DFT results

Ga2O3 in the amorphous phase, O vacancy (charge +1; the missing O was bonded to 3 Ga; nearest metals Ga at 1.7 Å, Ga at 2.0 Å, Ga at 2.3 Å, Ga at 3.3 Å and Ga at 3.3 Å) / LAK on r2SCAN geometries (remark: not checked against measurements; a learned potential made the glass; this form is never the stable one in HSE06) / RMS field spread σB of the whole In, Ga and H EPR hyperfine pattern about its center of gravity 68.0 mT / RMS field spread σB of the whole In, Ga and H EPR hyperfine pattern about its center of gravity (largest single-nucleus contribution excluded) 25.7 mT / spin PR (fraction of the ~180-atom supercell) 0.044
rutile-type TiO2 with 2 substitutional Al on the Ti sublattice and 1 vacancy on the O sublattice per 8-formula-unit cell, lowest arrangement found, (110) film at 0% biaxial strain, space group Cm, the ideal rutile cell's axes a ≤ b, single domain at 0 K and fixed strain / r2SCAN+rVV10 with PBEsol's Born charges and ε∞ (remark: this method missed its lab check; undoped rutile TiO2 comes out much too soft) / lowest principal static dielectric constant 28.0 / intermediate principal static dielectric constant 30.2 / largest principal component of the total (electronic + ionic) static dielectric tensor 67.8
Ru2Al3 (space group I4/mmm), random distribution of Ru on the Al sublattice, 6.0 per 100 lattice sites, or 10% of the Al sites / DFT-PBEsol / typical spacing from one ruthenium atom to the closest other ruthenium atom 2.68 Å / typical separation of Ru from its nearest Al neighbour 2.51 Å / typical spacing from one aluminum atom to the closest other aluminum atom 2.71 Å
a free-standing (001) film of 8 cation layers cut from non-polar orthorhombic (Pbcn) ZrO2, indexed on a 5.0 × 5.6 × 5.2 Å cell, bare / HSE06 on r2SCAN+rVV10 geometries (remark: not checked against measurements; the Pbcn crystal isn't quite a minimum; the film left that phase as it relaxed, and what it became depends on the search; the k-mesh can miss a band edge) / VBM depth below the mean vacuum level of the two faces 8.40 eV / average electron affinity (EA) of the top and bottom surfaces 3.36 eV / calculated bandgap (counting any surface states) 5.0 eV
amorphous TiO2 with 4.1 OH per nm², reaction O-H* + Ru(C6H6)(chd) → O-Ru(C6H6)(chd·H)* (Ru(C6H6)(chd) = (benzene)(1,3-cyclohexadiene)ruthenium), 1.46 nm² cell / r2SCAN+rVV10 (remark: one patch of a glass that a learned potential made) / length of the new H-C bond in the product 1.09 Å / length of the new Ru-O bond in the product 2.04 Å
the aqueous cleavage of the Si-O bond of SiF3-OSiH3 (a cluster model of SiO2) by HF with HCl, 3 further explicit waters, etchant at 1 mol/L, its parts already together, associative path / ωB97M-V/C-PCM//B3LYP-D4 (remark: this method missed its lab check) / free energy of the product complex with respect to the isolated reactants at 25 °C 34.4 kJ/mol
wurtzite GaN (space group P63mc), vacancy of Ga next to a vacancy of N, charge -1, spin 1/2, about C1 symmetry, nucleus: Ga with 4 N at 1.92 to 1.96 Å, 1.92 Å from the atom with the most spin, the lower in isotropic coupling's size of 2 such / PBEsol on HSE06 geometries / ⁶⁹Ga nuclear quadrupole coupling eQV_zz/h 13.1 MHz / Voronoi atomic spin population ρ -0.003 electrons
bare W(110), ordered monolayer of the alcohol C8H18O (R-OH → RO* + ½ H2, R = octyl), 4.04 molecules per nm², 2 per cell / BEEF-vdW on rev-vdW-DF2 geometries (remark: not checked against measurements) / monolayer formation energy per molecule from the uncoated substrate and the vapor (negative values favorable) -1.74 eV / bare-surface work function Φ0 5.05 eV
InGaZnO4 in the amorphous phase, O atom (bonded to 1 In, 1 Ga and 2 Zn; to 2 In, 1 Ga and 1 Zn without the defect; 3.69 Å from the defect) at an O vacancy (charge +2; the missing O was bonded to 3 In; nearest metals In at 2.1 Å, In at 2.2 Å, In at 2.2 Å, Zn at 3.0 Å and In at 3.2 Å) / DFT-r2SCAN (remark: not checked against measurements; a learned potential made the glass; without the cell's charged background, about 0.2 eV higher per unit of positive charge; with the core hole its sign may differ) / initial-state ΔBE(O 1s) vs. the O mean in the defect-free film 0.36 eV / initial-state O 1s core-level binding energy shift relative to the same atom in the defect-free structure 0.32 eV
a single Cu adatom on bare InP(110) / r2SCAN+rVV10 (remark: this method missed its lab check on metal adatoms) / adsorption energy referenced to the isolated gas-phase atom (negative if bound) -2.617 eV
freestanding Hf0.5Zr0.5O2 membrane with (010) faces and 6 cation layers, derived from the polar oIII polymorph (Pca2_1), polar axis c, Hf and Zr in alternate planes, with 3 H2O taken up on each face per 27 Å² cell / r2SCAN on r2SCAN+rVV10 geometries (remark: the same calculation in r2SCAN+rVV10 missed its lab check) / surface formation energy (mean of both faces, relative to the crystal and free H2O at 0 K) -0.5 J m⁻² / reaction energy per H2O taken up by the bare film (negative if exothermic) -1.332 eV
P42/nmc tetragonal Hf0.5Zr0.5O2 containing 3.12% carbon on the metal sites, stress-free, one quasi-random Zr16Hf15CO64 cell / r2SCAN+rVV10 (remark: not checked against measurements; the tetragonal cell is distorted, and is tetragonal only on average) / smallest pseudocubic lattice constant 5.074 Å / intermediate-length cell edge in the pseudocubic setting 5.082 Å / longest pseudocubic lattice parameter 5.203 Å
LaPdHg (space group P-62m), r2SCAN structure / r2SCAN + spin-orbit coupling + Boltzmann transport with a constant mean free path (remark: not checked against measurements) / transverse orbital magnetoresistance Δρ/ρ at Bλ = 100 T nm (averaged over three axes) 2.9 % / transverse orbital magnetoresistance Δρ/ρ at Bλ = 1000 T nm (averaged over three axes) 59 % / longitudinal orbital magnetoresistance Δρ/ρ at Bℓ = 100 T nm, averaged over three axes 1.4 % / longitudinal orbital magnetoresistance Δρ/ρ at Bℓ = 1000 T nm, averaged over three axes 25 %
Al-substituted SiGe (F-43m, 3.12% Al occupancy on the Si site, 7.3×10²⁰ cm⁻³), ordered alloy, periodic array of neutral dopants, at the undoped r2SCAN lattice, no spin-orbit coupling / LAK on r2SCAN geometries (remark: not checked against measurements) / folding-corrected band slope dE/dk at the Fermi surface relative to the undoped band's 0.98 / unfolded spectral weight at the Fermi level 91 % / Al band character at EF 2.9 % / replaced-atom character of the undoped band at the Fermi surface 1.3 %
amorphous Zr2Al2O7, one H2O molecule, at one cell's lowest site, centred 2.08 Å from the nearest atom of the undisturbed glass, closest contact H to O 1.44 Å, at rest / r2SCAN+rVV10 (remark: a learned potential made the glass; for the intact gas, which may also react with the glass) / rigid-host harmonic frequency ω of guest mode 7 (in descending order of frequency) 460 cm-1 / rigid-host harmonic frequency ω of guest mode 8 (in descending order of frequency) 400 cm-1 / rigid-host harmonic frequency ω of guest mode 9 (in descending order of frequency) 320 cm-1
wurtzite AlN with Ca on 16.7% of the cation sites and Hf on 16.7% of the cation sites, (0001) film at +2% biaxial strain, one quasi-random Al32Ca8Hf8N48 cell / DFT-PBEsol (remark: the same calculation in r2SCAN+rVV10 missed its lab check) / kt² 21.6 %
thermal ALD of molybdenum films on Mo(321) from Mo(C6H6)2, with O3 as the second reactant, doses: 10 Pa for 2 s then 100 Pa for 10 s, with 5 s purges / a mean-field microkinetic model on optB88-vdW//rev-vdW-DF2 (worse than guessing on published processes) (remark: this model missed its lab check; every site acts as a step edge in the model; the precursor already loosens a ligand as it lands; the model has no sink for the precursor's carbon, so any that stays limits growth; saturation is unsure, as dense layers rebuild the surface; near this end, the lack of growth may be false, as a ligand can't leave in the model) / lowest deposition temperature within the ALD window, scanned from 50 to 400 °C 350 °C
loss of PH3 from gas-phase Co(CO)2(NO)(PH3)⁺ to form Co(CO)2(NO)⁺ / ωB97M-V//ωB97X-D3(BJ) (remark: not checked against measurements; far from the other functionals; spin-contaminated) / ΔE_diss(0 K) 1.29 eV
O vacancy in the vicinity of the a-SiO2/a-Al2O3 interface, 5.4 Å into the amorphous Al2O3 from interface 2, at a site bonded to 2 Al / TASK (remark: one site in one model; shallow levels aren't counted; a nearby site is lower; a lower state of another sort isn't counted; includes a wider rearrangement of the stack; a lower structure may be missing) / preferred charge state for a Fermi level at the valence band top of amorphous Al2O3 2 e / equilibrium defect charge in the n-type limit, EF = EC of amorphous Al2O3 0.00 e
CuAl2 (space group I4/mcm), Cl at an interstitial site (Cl_i) / PBEsol + defect scattering theory (remark: not checked against measurements) / average residual resistivity per at.% over crystal directions, dilute limit 12.1 μΩ cm per at.%
reaction Ta(N(CH3)2)5(NH2)* → Ta(N(CH3)2)4(NH2)* + N(CH3)2* on N-terminated ε-TaN(10-11) / harmonic transition-state theory on rev-vdW-DF2 (remark: this method missed its lab check on barriers) / log10 of the rate constant of the forward reaction in s⁻¹ at 200 °C 10.2 / log10 of the rate constant of the forward reaction in s⁻¹ at 300 °C 10.7 / log10 of the rate constant of the forward reaction in s⁻¹ at 400 °C 11.0 / log10 kb (s⁻¹ per site, unit coverages) at 300 °C -13.9
gaseous ReO2Br, name: bromodioxorhenium / r2SCAN-D4//ωB97X-D3(BJ) / ΔE(singlet → triplet) excluding zero-point energy 0.25 eV
K2Au3 (space group Immm), r2SCAN structure, axes a < b < c / LAK + Boltzmann transport with a constant mean free path (remark: the same calculation in r2SCAN missed its lab check; so anisotropic that a polycrystal's value can lie far from the mean) / Hall carrier concentration nH at 295 K (from the magnitude of the mean RH) 1.65 ×10²² cm⁻³ / Hall mobility μH at 295 K per nanometer of mean free path 1.38 cm² V⁻¹ s⁻¹
amorphous In-Ga-Zn oxide (In:Ga:Zn = 4:2:3), O atom (bonded to 1 In, 1 Ga and 2 Zn; 3.56 Å from the defect) at interstitial H (charge -1; as a hydroxyl; nearest metals Ga at 2.4 Å, Zn at 2.6 Å, Zn at 2.8 Å, In at 2.9 Å and Ga at 3.0 Å) / DFT-r2SCAN (remark: such values missed their lab check; a learned potential made the glass; metals trap two of the electrons, and in HSE06 such forms are almost never as stable as charge +1) / C_Q (e²qQ/h) of ¹⁷O 3.34 MHz / η (EFG) 0.33
Re (space group P63/mmc), substitutional Mo atom (MoRe) / DFT-r2SCAN / Mo Bader charge 0.62 e / atomic magnetic moment of molybdenum 0.0 μB / Ω_rel 1.1 Å³ / d_min(Mo-Re) 2.76 Å
Mo(OH)2 + OH dissociation channel of the isolated Mo(OH)3 molecule / PBE0-D3(BJ)//ωB97X-D3(BJ) (remark: not checked against measurements) / bond dissociation energy (BDE) at 0 K 4.35 eV
N2O on free-standing monolayer MoS2 with 1/16 of the top-layer S atoms removed, coverage 0.72 per nm², reacted: split into N2 (unbound) and O (on Mo), 1 N-O bond opened / r2SCAN+rVV10 (remark: not checked against measurements; other products may be lower) / E_ads for reactive adsorption from the gas phase (negative if exothermic) -4.88 eV
HCOO-covered Rh(111), 1.01 nm² cell / rev-vdW-DF2 / Ē_f per adsorbate (θ = 8.9 nm⁻², zero of energy: H2O(g), CH4(g), H2(g)) 1.50 eV / Ē_f per adsorbate (θ = 9.9 nm⁻², zero of energy: H2O(g), CH4(g), H2(g)) 1.81 eV
elementary step CH2CHCHCO* + * → CHCHCHCO* + H* on Ru(0001) / r2SCAN+rVV10//rev-vdW-DF2 (remark: the same calculation in rev-vdW-DF2 missed its lab check) / forward activation barrier from the adsorbed reactant 0.36 eV / transition-state energy referenced to the vapor-phase reactant -3.39 eV
Ta (space group Im-3m), Cl at an interstitial site (Cl_i), most stable site, Cl next to 6 Ta, Cl taken from Cl2 gas / PBEsol on rescaled r2SCAN geometries (remark: not checked against measurements) / solution energy E_sol excluding zero-point energy 1.59 eV / energy of solution corrected for zero-point vibrations using r2SCAN frequencies 1.65 eV
the aqueous cleavage of the Si-Si bond of Si(SiH3)2(OH)-SiH3 (a cluster model of silicon) by HF with HCl, 3 further explicit waters, etchant at 1 mol/L, its parts already together, associative path / ωB97M-V/SMD//B3LYP-D4 (remark: this method missed its lab check) / largest free energy barrier at 25 °C measured from the reactants or any preceding minimum 117.0 kJ/mol / log10(k_Eyring/s⁻¹) per bond at 25 °C with 1 mol/L pre-associated etchant -7.7
gas-phase dissociative ionization e⁻ + InCpMe2 → InMe2 + Cp⁺ + 2 e⁻ / ωB97M-V//ωB97X-D3(BJ) (remark: not checked against measurements) / thermodynamic energy threshold E_thr at 0 K 10.90 eV